Calculated properties

Q: What does r2SCAN give for an isolated Si solute atom in L12-ordered NiPt3 (remark: it replaces Pt)?
A: The E_sol at the solubility limit is 0.91 eV and the volume change of the host lattice is -3.3 Å³ per solute atom.

Q: What does r2SCAN give for an isolated Sb solute atom in tungsten digermanide [Pnma] (remark: it replaces Ge)?
A: The E_sol at the solubility limit is 0.79 eV and the volume change of the host lattice is 7.0 Å³ per solute atom.

Q: What does r2SCAN give for an isolated Co solute atom in diplatinum silicide [I4/mmm] (remark: it replaces Pt)?
A: The E_sol at the solubility limit is 0.18 eV, the volume change of the host lattice is -4.6 Å³ per solute atom and the solute magnetic moment is 1.0 μ_B.

Q: What does r2SCAN give for an isolated Al solute atom in NiAs-type platinum monobismuthide (remark: it replaces Bi)?
A: The E_sol at the solubility limit is 1.01 eV and the volume change of the host lattice is -11.6 Å³ per solute atom.

Q: What does r2SCAN give for an isolated Ca solute atom in Au2Si2Sr [I4/mmm] (remark: it replaces Sr)?
A: The E_sol at the solubility limit is 0.09 eV and the volume change of the host lattice is -4.4 Å³ per solute atom.

Q: What does r2SCAN give for an isolated Si solute atom in CoGa2Zr6 [P-62m] (remark: it replaces Ga)?
A: The E_sol at the solubility limit is 0.30 eV and the volume change of the host lattice is -3.2 Å³ per solute atom.

Task: estimate the r2SCAN result for an isolated Y solute atom in Ni3Ti-type Pd3Zr (remark: it replaces Zr).
Answer: E_sol at the solubility limit -0.20 eV and volume change of the host lattice 3.8 Å³ per solute atom

Task: estimate the r2SCAN result for an isolated Al solute atom in ε-Cu3Sn [Pmmn] (remark: it replaces Sn).
Answer: E_sol at the solubility limit 0.10 eV and volume change of the host lattice -7.3 Å³ per solute atom

Q: What does r2SCAN give for an isolated Ca solute atom in PdPrZn [P-62m] (remark: it replaces Pr)?
A: The E_sol at the solubility limit is 0.16 eV and the volume change of the host lattice is -3.2 Å³ per solute atom.

Q: What does r2SCAN give for an isolated Ag solute atom in beta1-AlCu3 [Fm-3m] (remark: it replaces Cu)?
A: The E_sol at the solubility limit is 0.56 eV and the volume change of the host lattice is 6.5 Å³ per solute atom.

Q: What does r2SCAN give for a dilute B solute on Ge's site in CaCo2Ge2 [I4/mmm]?
A: The E_sol at the solubility limit is 0.75 eV and the volume change of the host lattice is -9.3 Å³ per solute atom.

Task: estimate the r²SCAN+rVV10 result for an isolated Y solute atom in Bi5HfLa3 [P6_3/mcm] (remark: it replaces La).
Answer: E_sol at the solubility limit 0.25 eV and volume change of the host lattice -5.7 Å³ per solute atom

Q: What does r2SCAN give for a dilute Cr solute in AlTi3N4 [Pm-3m] (remark: it replaces Al)?
A: The E_sol at the solubility limit is -1.79 eV, the volume change of the host lattice is -0.8 Å³ per solute atom and the solute magnetic moment is 1.0 μ_B.

Q: What does r2SCAN give for an isolated P solute atom in Fe3C-type Pt3Si (remark: it replaces Si)?
A: The E_sol at the solubility limit is 0.28 eV and the volume change of the host lattice is 1.9 Å³ per solute atom.

Q: What does r2SCAN give for a dilute Cu solute in MoRu7 [P-6m2] (remark: it replaces Ru)?
A: The E_sol at the solubility limit is 0.68 eV and the volume change of the host lattice is -1.4 Å³ per solute atom.

Q: What does r2SCAN give for a dilute Mn solute in B2 CoGa [Pm-3m] (remark: it replaces Ga)?
A: The E_sol at the solubility limit is 0.24 eV, the volume change of the host lattice is 0.5 Å³ per solute atom and the solute magnetic moment is 3.5 μ_B.